According to HSE06@PBE, a (001) slab of tetragonal CaSeO4 (calcium selenate) [I4_1/a] (11.6 Å thick film) has an electron affinity of 3.5 eV.
At the DFT-PBEsol level, the (001) δ′-dititanium nitride surface (8.8 Å thick film) shows a mean distance to the nearest neighbour of 2.042 Å, a distance between the film's outermost nuclei of 6.825 Å and a shortest distance between two atoms of 2.014 Å.
At the PET-MAD-S 1.6 (machine-learned potential) level, the (11-20) trigonal MgHgZnS3 surface [P3m1] (7.9 Å thick film) shows a surface energy of 0.4 J/m².
According to DFT-PBEsol, HfZrTiGeO8 [I-4] (remark: doubtful: it includes the strain energy of another functional's geometry) has an energy of mixing from HfZrGe2O8 and HfZrTi2O8 in the I-4 structure of -8.357 meV/atom.
According to r²SCAN+D4, the (010) surface of In4AlP3Sb2 [R3m] (8.6 Å film) has an ionization energy of 5.2 eV.
According to DFT (LDA), the (10-10) wurtzite gallium nitride surface [P6_3mc] (11.2 Å thick film) has an ionization energy of 6.0 eV. In experiments on GaN (P63mc), the ionisation energy is 7.5 eV (p-type; sum of electron affinity and band gap).
According to DFT (r2SCAN), the (100) orthorhombic MgZn2Te3 surface [Imm2] (6.5 Å thick film) has a mean distance to the nearest neighbour of 2.627 Å, a distance between the film's outermost nuclei of 4.809 Å and a shortest distance between two atoms of 2.576 Å.
At the DFT-PBEsol level, Mo substituting for Ta in TaNbN [P3m1] (1 in 9) shows a substitution energy of 1.1 eV.
According to DFT (LDA), a sheet of Ga2SeS [P3m1] (2 layers) has an electron affinity of 4.0 eV.
According to PBE+D3(BJ), a neutral S-site vacancy (V_S) (site 1 of 6) in trigonal HfNbSnS6 [P3m1] (simulation box of 36 atoms) has a mean outward shift of the defect site's first shell of neighbours of -0.040 Å and a largest shift of a host atom of 0.711 Å.
At the RPBE level, a neutral O vacancy (3-fold site) in zabuyelite (Li2CO3) [C2/c] (36-atom cell, from the pure elements) (remark: doubtful: it includes the strain energy of another functional's geometry) shows a formation energy of 4.5 eV.
At the DFT-PBEsol level, a neutral In vacancy in Sc5In2N7 [C2/m] (28-atom cell, from the pure elements) shows a formation energy of 4.8 eV.